r2SCAN+rVV10 gives MgHgSe2 (P1) a formation energy of -0.80 eV per atom. r2SCAN predicts that orthorhombic SrPtGeSi (No. 63) has a formation energy of -0.86 eV per atom. r2SCAN+rVV10 gives CaY2Se4 (P2/m) a formation energy of -2.22 eV per atom. r2SCAN predicts that tetragonal Cr3Al4 (No. 139) has a formation energy of -0.11 eV per atom. r2SCAN predicts that orthorhombic LaFe5Ga7 (No. 44) has a formation energy of -0.24 eV per atom. r2SCAN+U predicts that tetragonal Ca3Fe2Hf2SiO12 (No. 142) has a formation energy of -3.15 eV per atom. r2SCAN predicts that orthorhombic Ti3Pt4Si4 (No. 71) has a formation energy of -0.90 eV per atom. r2SCAN predicts that NiSn (P6/mmm) has a formation energy of -0.17 eV per atom. When NiSn (phase not stated) is measured, the formation enthalpy is -62.7 kJ/mol (298 K).